Calculated properties

At the MACE-MPA-0 (machine-learned potential) level, Au7Ag2In2 in C2/m, no. 12 (remark: without LO-TO splitting) shows a highest-frequency Γ mode without LO–TO splitting of 160 cm-1.

According to mBJ, SrAl2ZrO6 in R32, no. 155 has a calculated VBM–CBM gap of 4.15 eV.

At the PET-MAD-S 1.6 (machine-learned potential) level, Pb4CdS2Se3 in R3m, no. 160 (at 8 GPa) shows an atomic volume of 24.0 Å3/atom.

According to CHGNet 0.3.0 (machine-learned potential), ScTaO4 in P2_1, no. 4 (+4.5% shear strain between [100] and [010]) has a strain-induced change in total energy of 6.562 meV atom⁻¹ and a shear stress of 4.072 GPa.

According to r2SCAN+rVV10, Hf3NbSe7Te in P3m1 has an electronic density of states near the Fermi level (within about 0.4 eV) of 0.256 states/eV per atom.

At the HSE06+BSE level, LiNbO3-type ZnGeO3 in R3c, no. 161 shows a refractive index at 589 nm including excitonic effects of 2.052.

According to HSE06+D3, CO2-III (+1.5% biaxial strain in the (010) plane) has a calculated VBM–CBM gap of 8.33 eV.

According to PBEsol+SOC, YbFeIn2 in Cmcm, no. 63 (remark: 4f moments left out) has a net spin moment of 0.55 μ_B/atom.

At the r2SCAN+D3(BJ) level, Pd3S in Cmcm, no. 63 shows an electronic density of states near the Fermi level (within about 0.2 eV) of 0.329 states/eV per atom.

According to HSE06+BSE, BI3 in P63/m has an exciton binding energy (lowest direct state) of 2.209 eV and a lowest dipole-allowed exciton energy of 2.952 eV.

According to r2SCAN+D3(BJ), Se in P2_1, no. 4 has an electron effective mass m* of 0.92 m_0.

At the OFR2 level, Ti3Mn2Pd in P4/mmm, no. 123 shows an electronic density of states near the Fermi level (within about 0.2 eV) of 0.376 states/eV per atom.

At the DFT-LDA level, C10H6Cl2N2S2 in P-1, no. 2 (at 3 GPa) shows an electron effective mass m* of 0.81 m_0.

According to HSE06 hybrid DFT, Sr4In2Hg6Sn3Ge5 in Fmm2, no. 42 has an atomic volume of 26.5 Å3/atom.

At the r2SCAN+rVV10 level, TaMo3S4Te4 in Pm, no. 6 shows an electronic density of states near the Fermi level (within about 0.4 eV) of 0.287 states/eV per atom.

At the GGA-PBEsol level, Cs2PdH6 in Fm-3m, no. 225 shows a G_Hill of 5.52 GPa, a Young's modulus (Voigt–Reuss–Hill average) of 14.56 GPa, an elastic modulus C11 of 20.68 GPa, an elastic modulus C12 of 9.71 GPa and an elastic modulus C44 of 5.55 GPa.

According to optB88-vdW, BiGaCl6 in R-3, no. 148 (remark: doubtful) has a harmonic mean of the directional hole effective masses of 1.604 m_0.

According to BEEF-vdW, Mn2Ir in Fd-3m has an electronic density of states near the Fermi level (within about 0.2 eV) of 1.226 states/eV per atom, a spin polarization near the Fermi level of 48.73 % and a highest spin moment of any atom of 1.071 μ_B.

At the GGA-PBEsol level, Ir7Ni in Fm-3m, no. 225 shows an elastic modulus C44 of 254.6 GPa, a highest spin moment of any atom of 0.866 μ_B, an isotropic Poisson ratio (VRH) of 0.258, a longitudinal wave speed c_L in a polycrystal of 5.517 km/s, a polycrystalline shear wave velocity of 3.152 km/s and a Debye temperature (elastic) of 435.1 K.

At the r2SCAN+rVV10 level, Li3MgV2Pd18 in I4mm shows an electronic density of states near the Fermi level (within about 0.4 eV) of 0.904 states/eV per atom, a spin polarization near the Fermi level of 20.85 % and a highest spin moment of any atom of 1.695 μ_B.

According to WC, NiSnCl6 in R-3, no. 148 has a highest spin moment of any atom of 1.436 μ_B.

According to GGA-PBEsol, AuInO2 in R-3m (on the lattice of AgInO2) has a mean nearest-neighbour (NN) spacing of 2.086 Å and an average nearest-neighbor distance at the 2-coordinate Au site of 2.053 Å.

According to optB88-vdW, SnSeTe in I212121 (remark: doubtful: it relaxed to a cell whose proportions differ from the given one's by over 8%) has an E_form of -0.17 eV/atom.

At the r2SCAN meta-GGA level, HgZn7S7Se in P3m1, no. 156 shows an E_form of -0.85 eV/atom.